1. La2GdAl3Te6 in P1: TPSSh (remark: doubtful: it includes the strain energy of another functional's geometry) LaAlTe2–GdAlTe2 mixing energy (Pm endmembers as reference) 3.547 meV per atom